Simulation summary

hybrid DFT (HSE06) run on orthorhombic GeSbSe (Pnna), carriers: electrons finished: electron mass in HSE06, in the lightest direction = 0.32 mₑ, electron mass in HSE06, in the heaviest direction = 0.38 mₑ, assured density-of-states mass of the electrons in HSE06 = 0.81 mₑ, complexity factor of the electrons in HSE06 = 3.4, assured complexity factor of the electrons in HSE06 = 3.4, least vertical distance from the electrons' band to the next, near its edge, in HSE06 = 0.06 eV
hybrid DFT (HSE06) run on orthorhombic GeAsSe (Pnna), carriers: electrons finished: electron mass in HSE06, in the lightest direction = 0.49 mₑ, electron mass in HSE06, in the heaviest direction = 0.51 mₑ, assured density-of-states mass of the electrons in HSE06 = 1.19 mₑ, complexity factor of the electrons in HSE06 = 4.1, assured complexity factor of the electrons in HSE06 = 3.7, least vertical distance from the electrons' band to the next, near its edge, in HSE06 = 0.03 eV
hybrid DFT (HSE06) run on orthorhombic GeOsS (P212121), carriers: electrons finished: electron mass in HSE06, in the lightest direction = 0.85 mₑ, electron mass in HSE06, in the heaviest direction = 2.44 mₑ, assured density-of-states mass of the electrons in HSE06 = 1.62 mₑ, complexity factor of the electrons in HSE06 = 1.6, assured complexity factor of the electrons in HSE06 = 1.6, least vertical distance from the electrons' band to the next, near its edge, in HSE06 = 0.02 eV
hybrid DFT (HSE06) run on GaAs5 (Pbam), carriers: electrons finished: electron mass in HSE06, in the lightest direction = 0.20 mₑ, electron mass in HSE06, in the heaviest direction = 0.53 mₑ, assured density-of-states mass of the electrons in HSE06 = 0.48 mₑ, complexity factor of the electrons in HSE06 = 2.1, assured complexity factor of the electrons in HSE06 = 1.9, least vertical distance from the electrons' band to the next, near its edge, in HSE06 = 0.00 eV
hybrid DFT (HSE06) run on rhombohedral InScSe2 (R-3m), carriers: both finished: electron mass in HSE06, in the lightest direction = 0.74 mₑ, electron mass in HSE06, in the heaviest direction = 0.98 mₑ, assured density-of-states mass of the electrons in HSE06 = 1.92 mₑ, complexity factor of the electrons in HSE06 = 3.2, assured complexity factor of the electrons in HSE06 = 3.2, least vertical distance from the electrons' band to the next, near its edge, in HSE06 = 0.18 eV
hybrid DFT (HSE06) run on cubic PbSr3SeS3 (Pm-3m), carriers: electrons finished: electron mass in HSE06, in the lightest direction = 0.14 mₑ, electron mass in HSE06, in the heaviest direction = 0.14 mₑ, assured density-of-states mass of the electrons in HSE06 = 0.13 mₑ, complexity factor of the electrons in HSE06 = 0.9, assured complexity factor of the electrons in HSE06 = 0.9, least vertical distance from the electrons' band to the next, near its edge, in HSE06 = 1.45 eV
hybrid DFT (HSE06) run on rhombohedral InGe3Te (R-3m), carriers: both finished: electron mass in HSE06, in the lightest direction = 0.07 mₑ, electron mass in HSE06, in the heaviest direction = 1.04 mₑ, assured density-of-states mass of the electrons in HSE06 = 0.13 mₑ, complexity factor of the electrons in HSE06 = 1.5, assured complexity factor of the electrons in HSE06 = 1.5, least vertical distance from the electrons' band to the next, near its edge, in HSE06 = 0.33 eV
hybrid DFT (HSE06) run on orthorhombic Sr3GeO (Pnma), carriers: both finished: electron mass in HSE06, in the lightest direction = 0.15 mₑ, electron mass in HSE06, in the heaviest direction = 0.45 mₑ, density-of-states mass of the electrons in HSE06 = 0.28 mₑ, assured density-of-states mass of the electrons in HSE06 = 0.28 mₑ, complexity factor of the electrons in HSE06 = 1.1, assured complexity factor of the electrons in HSE06 = 1.1
hybrid DFT (HSE06) run on orthorhombic MgGa2O4 (magnesium gallate) (Pnma), carriers: electrons finished: electron mass in HSE06, in the lightest direction = 0.29 mₑ, electron mass in HSE06, in the heaviest direction = 0.30 mₑ, density-of-states mass of the electrons in HSE06 = 0.29 mₑ, assured density-of-states mass of the electrons in HSE06 = 0.29 mₑ, complexity factor of the electrons in HSE06 = 1, assured complexity factor of the electrons in HSE06 = 1
hybrid DFT (HSE06) run on PtGeTe (P213), carriers: electrons finished: electron mass in HSE06, in the lightest direction = 0.95 mₑ, electron mass in HSE06, in the heaviest direction = 0.95 mₑ, assured density-of-states mass of the electrons in HSE06 = 1.48 mₑ, complexity factor of the electrons in HSE06 = 1.9, assured complexity factor of the electrons in HSE06 = 1.9, least vertical distance from the electrons' band to the next, near its edge, in HSE06 = 0.00 eV
hybrid DFT (HSE06) run on rhombohedral NbAgS2 (R3m), carriers: both finished: electron mass in HSE06, in the lightest direction = 0.23 mₑ, electron mass in HSE06, in the heaviest direction = 0.45 mₑ, assured density-of-states mass of the electrons in HSE06 = 0.89 mₑ, complexity factor of the electrons in HSE06 = 4.3, assured complexity factor of the electrons in HSE06 = 4.3, least vertical distance from the electrons' band to the next, near its edge, in HSE06 = 2.03 eV
hybrid DFT (HSE06) run on orthorhombic Ga7AsN8 (Cmc21), carriers: electrons finished: electron mass in HSE06, in the lightest direction = 0.26 mₑ, assured density-of-states mass of the electrons in HSE06 = 1.56 mₑ, complexity factor of the electrons in HSE06 = 3.7, assured complexity factor of the electrons in HSE06 = 3.7, least vertical distance from the electrons' band to the next, near its edge, in HSE06 = 0.30 eV, least vertical distance from the electrons' band to the next, near its edge, in HSE06, up to 5 eV = 0.30 eV